Task: estimate the r2SCAN molecular dynamics result for a recoiling C atom in SiC (F-43m) (bonded to 4 Si, 184-atom cell at 0 K, kicked along [0.32 -0.48 1], 26° from pointing at a bonded neighbour, on a line that passes 0.8 Å from the Si atom 1.7 Å ahead).
Answer: maximum PKA displacement at a recoil energy of 11.9 eV 0.89 Å, maximum PKA displacement at a recoil energy of 17.2 eV 1.40 Å, maximum PKA displacement at a recoil energy of 20.6 eV 1.83 Å, maximum PKA displacement at a recoil energy of 24.8 eV 2.32 Å, maximum PKA displacement at a recoil energy of 29.7 eV 3.23 Å and maximum PKA displacement at a recoil energy of 35.7 eV 4.11 Å